At the DFT (r2SCAN) level, a Ga atom (bonded to 5 O; 2.47 Å from the defect) at interstitial H (charge -1; as a hydroxyl; nearest metals Ga at 2.5 Å, Ga at 2.6 Å, Zn at 2.6 Å, Ga at 2.8 Å and Zn at 2.9 Å) in InGaZnO4 quenched into the amorphous state at 270 K ps⁻¹ (remark: such values missed their lab check; a learned potential made the glass; it may ionize in a larger cell; metals trap two of the electrons, and in HSE06 such forms are almost never as stable as charge +1) shows a quadrupole coupling C_Q of ⁷¹Ga of -15.5 MHz and a field-gradient asymmetry η of 0.41.